second intermediate in the aqueous cleavage of the Mo-N bond of MoO2(OH)-NHMoO2OH (a cluster model of the oxidised surface of a nitride of Mo) by HO2⁻ (keeping its O-O bond), 3 further explicit waters, etchant at 1 mol/L, a path on which the metal first binds the new group; at this point: with the bond whole and a new group other than water on the metal | B3LYP-D4/C-PCM | r(Mo–N_leaving) 2.112 Å